Simulation summary

Bi2Al4O9 (space group Pbam), +2% axial strain along [010] at fixed cross-section
functional: GGA-PBE
mean distance to the nearest neighbour: 1.876 Å
shortest distance from Bi to its first shell of neighbours: 2.176 Å
longest distance from Bi to its first shell of neighbours: 2.453 Å

chalcopyrite AgGaSe2, +1.6% uniaxial strain parallel to [100]
functional: PBE0@PBE
calculated smallest direct gap: 1.895 eV
expt.: unstrained AgGaSe2 (chalcopyrite, I-42d): band gap = 1.8 eV (298 K)

AgSb2AlTe5 (space group P3m1)
functional: r2SCAN+rVV10
volume: 28.8 Å³ per atom

Ta2Si (space group Fm-3m)
functional: GGA-PBE
lowest optical phonon at the zone centre (negative if imaginary): 113.8 cm⁻¹

Ni3In2PBr (space group R3m)
functional: GGA-PBEsol
lowest optical phonon at the zone centre (negative if imaginary): 85.46 cm⁻¹

InI, sheet, +0.8% biaxial strain in its plane
functional: HSEsol
calculated band gap: 2.55 eV

Hg2NBr (space group R3m), at p = 2 GPa
functional: PBE+D3(BJ)
remark: without LO-TO splitting
top optical phonon: 465 cm⁻¹

InGaSe2 (space group R3m)
functional: PET-OMAD-S+D3(BJ) (machine-learned potential)
shear modulus (Hill average): 19.64 GPa
Young's modulus (Hill average): 49.75 GPa
elastic constant C11: 79.54 GPa
elastic constant C12: 28.17 GPa
elastic constant C13: 16.34 GPa
elastic constant C33: 50.38 GPa

Ti6AlSiC4 (space group P-6m2)
functional: GGA-PBE
density of states within about 0.4 eV of the Fermi level: 0.322 states/eV per atom

ordered Si0.5Sn0.5 (space group Pmma)
functional: SevenNet-l3i5 (machine-learned potential)
energy of formation: 0.13 eV per atom

BaSb2 (space group Pa-3)
functional: r²SCAN
density of states within about 0.4 eV of the Fermi level: 1.202 states/eV per atom

PbCd4Se5 (space group Imm2)
functional: LDA
lattice constant a: 4.292 Å
lattice constant b: 22.26 Å
lattice constant c: 6.096 Å
density: 5.998 g/cm³
mean distance to the nearest neighbour: 2.636 Å

SnWO5 (space group I4mm), at 6 GPa
functional: PET-OMat-S (machine-learned potential)
volume: 18.1 Å³ per atom

ordered Sc0.5Al0.25Ga0.25N (space group Pmmm)
functional: GGA-PBEsol
volume: 10.2 Å³ per atom

NbW (space group R-3m)
functional: WC
density of states within about 0.2 eV of the Fermi level: 1.153 states/eV per atom

Hf3N2 (space group R3m), +0.75% (0001) biaxial strain
functional: GGA-PBEsol
calculated band gap: 0.00 eV

CaCu5-type SrCu5 (space group P6/mmm), +4.5% biaxial strain in (0001), no Poisson relaxation
functional: r²SCAN
density of states within about 0.2 eV of the Fermi level: 0.407 states/eV per atom
energy relative to the unstrained cell: 32.66 meV/atom
mean in-plane stress, positive in tension: 6.769 GPa

Mn3Ru3In2C2 (space group P4mm)
functional: r²SCAN
density of states within about 0.2 eV of the Fermi level: 0.470 states/eV per atom
spin polarisation near the Fermi level: -25.35 %
largest spin moment on one atom: 3.260 μB

Na2GeO2 (space group P212121)
functional: HSE06@PBE
calculated smallest direct gap: 3.679 eV

Tl4V2O7 (space group P-3m1), +2% axial strain along [1-100] at fixed cross-section
functional: PW91
remark: doubtful
mean electron mass: 1.28 electron masses

TiSiN2O (space group Cc), +1.2% (010) biaxial strain
functional: GGA-PBEsol
volume: 14.3 Å³ per atom

ordered Na0.75Li0.25Cl0.75I0.25 (space group R3m), +2% biaxial strain in (0001), no Poisson relaxation
functional: SevenNet-l3i5+D3(BJ) (machine-learned potential)
energy relative to the unstrained cell: 3.419 meV/atom
mean in-plane stress, positive in tension: 1.139 GPa

Pb3SnTi2O9 (space group Pmm2)
functional: GGA-PBEsol
volume: 13.0 Å³ per atom

Nb4InC3 (space group P63/mmc)
functional: r²SCAN
volume: 13.5 Å³ per atom

Ge2As2Te5 (space group P-3m1), +0.5% uniaxial strain parallel to [11-20]
functional: rev-vdW-DF2
mean transverse strain: -0.155 %

LiBeAs (space group P4/nmm), +1% uniaxial strain parallel to [100]
functional: PBE0@PBE
calculated smallest direct gap: 2.539 eV

Ga2Se2Te (space group R-3m)
functional: LDA
bulk modulus: 43 GPa

GeBi2Te4, sheet, biaxial strain ε∥ = -1.6%
functional: GGA-PBEsol
remark: without LO-TO splitting
top optical phonon: 187 cm⁻¹

TiMoSi2 (space group Pmn21), [001]–[100] shear strain: +4.5%
functional: PET-MAD-S 1.6 (machine-learned potential)
remark: doubtful: it relaxed to a cell whose proportions differ from the given one's by over 8%
energy relative to the unstrained cell: 9.772 meV/atom
shear stress: 4.843 GPa

ordered PbTi0.5Hf0.5O3 (space group P4/mmm)
functional: HSE03
calculated smallest direct gap: 2.609 eV

GeTiO3 (space group R-3)
functional: rev-vdW-DF2
lowest optical phonon at the zone centre (negative if imaginary): 105.4 cm⁻¹

Si2GeO6 (space group C2), +1.5% (001) biaxial strain
functional: GGA-PBEsol
mean electron mass: 0.53 electron masses